Computed values

bare A face of InP(111) reconstructed with 2×2 periodicity, reaction GaCl(g) → GaCl* (adsorption of a growth species), slab model with a 1.80 nm² lateral cell
functional: r2SCAN+rVV10
remark: not checked against measurements
adsorption energy E(surface + adsorbate) − E(surface) − E(free adsorbate): -1.50 eV